DFT results

According to PBEsol, Re_5/TiO2(110) (rutile, clean surface) (most stable structure located, not reacted with the substrate) (remark: the same calculation in r2SCAN+rVV10 missed its lab check; depends on the slab's thickness) has a ΔE per atom relative to bulk metal of 2.73 eV, a binding energy per atom relative to free atoms (positive = bound) of 6.06 eV and an energy required to break up into separate 3- and 2-atom clusters on the surface of 3.39 eV.
According to r2SCAN+rVV10, a 3-atom Fe cluster on monolayer MoTe2 (lowest form found, unreacted with the surface) (remark: this method missed its lab check; an atom lies within the surface; rests on an intact structure that is metastable against reacting with the surface) has a ΔE per atom relative to bulk metal of 2.29 eV and a binding energy per atom relative to free atoms (positive = bound) of 2.60 eV.
According to PBEsol, a 2-atom Co cluster on Ge(100)-(2×1), with one H on each dimer atom (lowest form found, including any reaction with the surface) (remark: the same calculation in r2SCAN+rVV10 missed its lab check; it reacts with the surface, and a lower structure may well be missing) has a ΔE per atom relative to bulk metal of 1.67 eV and a binding energy per atom relative to free atoms (positive = bound) of 4.15 eV.